Simulation summary

compound; symmetry; system; method; remark; formation energy [eV]
rock salt yttrium monoselenide; -; neutral H interstitial (H_{i}), Se-rich environment, 32 atoms per supercell; DFT-PBEsol; -; -0.1
MgYAu4Al2; R-3m; neutral Au vacancy (14-fold site), 32-atom cell, from the pure elements; r2SCAN+rVV10; doubtful: it includes the strain energy of another functional's geometry; 0.9
B2 Mo1 Sc1; Amm2; neutral B vacancy (V_{B}) (8-fold site), 28-atom cell, chemical potentials of the pure elements; vdW-DF3-opt1; doubtful: it includes the strain energy of another functional's geometry; 2.7
HfTa4Nb2C7; P-1; neutral H interstitial, 28-atom cell, from the pure elements; r2SCAN+SOC; -; 1.8
CsRbAuP; Amm2; neutral Au vacancy, 32-atom cell, from the pure elements; DFT (LDA); doubtful: it includes the strain energy of another functional's geometry; 1.8
Al1 As1 Ga4 Sb4; Imm2; neutral Ga vacancy (V_{Ga}) (site 1 of 4), 30-atom cell, chemical potentials of the pure elements; hybrid DFT (HSE06); doubtful: it includes the strain energy of another functional's geometry; 3.4
Cr2 Ge1 Mn1 Se6; R3; neutral Xe interstitial (Xe_{i}), 30-atom cell, chemical potentials of the pure elements; DFT-PBEsol; -; 4.2
Mo6 Nb1 Ta5; Immm; neutral Nb-on-Ta antisite (Nb_{Ta}) (site 2 of 3), 24-atom cell, chemical potentials of the pure elements; DFT (r2SCAN); -; 0.1
Nb3WAl2C2; P3m1; neutral N interstitial, 32-atom cell, from the pure elements; MACE-MPA-0 (machine-learned potential); -; -1.1
KIrS2; R-3m; neutral S interstitial, 28-atom cell, from the pure elements; SevenNet-0 (machine-learned potential); -; 1.2
BaCuN; P-1; neutral H interstitial, 36-atom cell, from the pure elements; vdW-DF2; doubtful: it includes the strain energy of another functional's geometry; 0.6
Al2 P1 Zr6; P31m; neutral Al-on-P antisite (Al_{P}), 54-atom cell, chemical potentials of the pure elements; PET-OMat-S (machine-learned potential); -; 2.8